Q: What does LAK on r2SCAN geometries give for a Ga atom (bonded to 4 O; 3.18 Å from the defect) at an O vacancy (charge 0; the missing O was bonded to 1 Ga and 2 Zn; nearest metals Ga at 1.5 Å, Zn at 1.5 Å, Zn at 2.2 Å, Ga at 3.2 Å and Ga at 3.6 Å) in amorphous InGaZnO4 (remark: such values missed their lab check; a learned potential made the glass)?
A: The ⁷¹Ga quadrupolar coupling constant C_Q is -26.4 MHz.

Task: estimate the HSE06 on r2SCAN geometries result for a Ga atom (bonded to 4 O at 1.83 to 1.90 Å) in amorphous mixed oxide of indium, gallium and zinc in the atomic proportions 2:2:1 (defect-free, quenched sample 8) (remark: such values missed their lab check; a learned potential made the glass).
Answer: ⁷¹Ga quadrupolar coupling constant C_Q -13.8 MHz

Task: estimate the r2SCAN result for a Ga atom (bonded to 4 O; 3.85 Å from the defect) at an O vacancy holding two H (charge +2; as one H on metal and a hydroxyl; the missing O was bonded to 2 In, 1 Ga and 1 Zn; nearest metals Zn at 2.0 Å, Ga at 2.1 Å, In at 2.5 Å, In at 2.9 Å and Ga at 3.2 Å) in amorphous mixed oxide of indium, gallium and zinc in the atomic proportions 1:2:1 (remark: such values missed their lab check; a learned potential made the glass; the sign means little, as η is near 1).
Answer: ⁷¹Ga quadrupolar coupling constant C_Q 17.6 MHz and asymmetry parameter η of the electric field gradient tensor 0.90

Q: What does r2SCAN give for a Ga atom (bonded to 6 O; 3.85 Å from the defect) at an O vacancy holding one H (charge +1; as H on metal; the missing O was bonded to 3 Ga; nearest metals Ga at 1.7 Å, Ga at 2.5 Å, Ga at 2.6 Å, Ga at 3.6 Å and Ga at 3.6 Å) in amorphous Ga2O3 (remark: such values missed their lab check; a learned potential made the glass; includes a lasting rearrangement of the glass)?
A: The ⁷¹Ga quadrupolar coupling constant C_Q is -18.7 MHz and the asymmetry parameter η of the electric field gradient tensor is 0.79.

Task: estimate the HSE06 on r2SCAN geometries result for a Ga atom (bonded to 5 O; 3.41 Å from the defect) at interstitial H (charge +1; as a hydroxyl; nearest metals Ga at 2.4 Å, Ga at 2.7 Å, In at 2.7 Å, Zn at 2.8 Å and Ga at 2.9 Å) in amorphous In-Ga-Zn oxide (In:Ga:Zn = 2:3:1) (remark: such values missed their lab check; a learned potential made the glass).
Answer: ⁷¹Ga quadrupolar coupling constant C_Q 18.3 MHz

Task: estimate the HSE06 on r2SCAN geometries result for a Ga atom (bonded to 4 O at 1.82 to 1.90 Å) in amorphous mixed oxide of indium, gallium and zinc in the atomic proportions 1:3:2 (defect-free, quenched sample 5) (remark: such values missed their lab check; a learned potential made the glass).
Answer: ⁷¹Ga quadrupolar coupling constant C_Q 17.2 MHz

Task: estimate the LAK on r2SCAN geometries result for a Ga atom (bonded to 4 O at 1.84 to 1.88 Å) in amorphous indium gallium oxide with an atomic In:Ga ratio of 1:2 (defect-free, quenched sample 1) (remark: such values missed their lab check; a learned potential made the glass).
Answer: ⁷¹Ga quadrupolar coupling constant C_Q -16.1 MHz

Task: estimate the LAK on r2SCAN geometries result for a Ga atom (bonded to 5 O; 3.33 Å from the defect) at an O vacancy holding one H (charge +1; as H on metal; the missing O was bonded to 2 In and 1 Ga; nearest metals In at 1.9 Å, In at 2.1 Å, Ga at 2.6 Å, Ga at 3.1 Å and Ga at 3.3 Å) in amorphous indium gallium oxide with an atomic In:Ga ratio of 2:1 (remark: such values missed their lab check; a learned potential made the glass).
Answer: ⁷¹Ga quadrupolar coupling constant C_Q -23.7 MHz

Task: estimate the r2SCAN with semicore states result for a Ga atom (bonded to 4 O at 1.83 to 1.87 Å) (the 4th highest in coupling of 4 such) in amorphous In-Ga-Zn oxide (In:Ga:Zn = 1:4:1) (defect-free, quenched sample 1) (remark: such values missed their lab check; a learned potential made the glass).
Answer: ⁷¹Ga quadrupolar coupling constant C_Q -16.3 MHz

Task: estimate the r2SCAN with semicore states result for a Ga atom (bonded to 4 O at 1.80 to 1.96 Å) in amorphous indium gallium oxide with an atomic In:Ga ratio of 1:1 (defect-free, quenched sample 3) (remark: such values missed their lab check; a learned potential made the glass).
Answer: ⁷¹Ga quadrupolar coupling constant C_Q 25.1 MHz

Task: estimate the LAK on r2SCAN geometries result for a Ga atom (bonded to 4 O; 3.78 Å from the defect) at an O vacancy holding one H (charge +1; as H on metal; the missing O was bonded to 2 Ga and 2 Zn; nearest metals Ga at 1.8 Å, Zn at 2.1 Å, Ga at 2.4 Å, Zn at 2.6 Å and Ga at 3.4 Å) in amorphous gallium zinc oxide with an atomic Ga:Zn ratio of 2:1 (remark: such values missed their lab check; a learned potential made the glass).
Answer: ⁷¹Ga quadrupolar coupling constant C_Q 28.4 MHz